Calculated properties

- the aqueous cleavage of the Si-H bond of Si(SiH3)F2-H (a cluster model of silicon) by F⁻ with NH4⁺, 3 further explicit waters, etchant at 1 mol/L, its parts already together, associative path: ωB97M-V/SMD//B3LYP-D4 (remark: this method missed its lab check) electronic energy change on forming the reactant complex from the isolated reactants -32.0 kJ mol⁻¹, electronic energy of the first transition state relative to the separated reactants (Si-F forms and Si-O forms) -11.1 kJ/mol, electronic energy of the intermediate adduct with respect to the isolated reactants -47.6 kJ mol⁻¹, electronic energy of the second transition state relative to the separated reactants (Si-H breaks and 3 H transfers) 12.3 kJ/mol, electronic energy of the product complex relative to the isolated reactants -145.4 kJ mol⁻¹
- Si-H oxidation of SiH(OH)2-H by HO2⁻(aq), stepwise oxidation mechanism, 3 additional explicit waters, etchant concentration 1 mol/L: ωB97M-V/SMD//B3LYP-D4 (remark: this method missed its lab check) electronic energy change on forming the reactant complex from the isolated reactants -68.1 kJ mol⁻¹, relative electronic energy of TS1 (Si–O bond forming, separated reactants = 0) -42.9 kJ mol⁻¹, electronic energy of the intermediate adduct with respect to the isolated reactants -67.6 kJ mol⁻¹, electronic energy of the product complex relative to the isolated reactants -525.9 kJ mol⁻¹
- the aqueous cleavage of the Hf-N bond of HfF3-NH2 (a cluster model of the oxidised surface of a nitride of Hf) by water, 3 further explicit waters, in pure water, hydrolysis: ωB97M-V/SMD//B3LYP-D4 (remark: this method missed its lab check; includes the metal's uptake of water; the metal may hold too few waters) electronic energy change on forming the reactant complex from the isolated reactants -211.5 kJ mol⁻¹, ΔE‡ for Hf–N cleavage relative to separated reactants -172.9 kJ mol⁻¹, electronic energy of the product complex relative to the isolated reactants -218.5 kJ mol⁻¹
- the aqueous cleavage of the Al-O bond of AlF2(H2O)-OAl(OH)2(H2O) (a cluster model of Al2O3) by H3PO4, 3 further explicit waters, etchant at 1 mol/L, a path on which the metal first binds the new group: ωB97M-V/SMD//B3LYP-D4 (remark: this method missed its lab check; includes the metal's uptake of water; the metal may hold too few waters; forms with a further bridge, which can be much lower, were left out) electronic energy change on forming the reactant complex from the isolated reactants -135.9 kJ mol⁻¹, relative electronic energy of TS1 (Al–O bond forming, separated reactants = 0) -117.8 kJ mol⁻¹, electronic energy change from the isolated reactants to transition state 2 (Al-O bond dissociation) -105.4 kJ mol⁻¹, electronic energy of the product complex relative to the isolated reactants -130.8 kJ mol⁻¹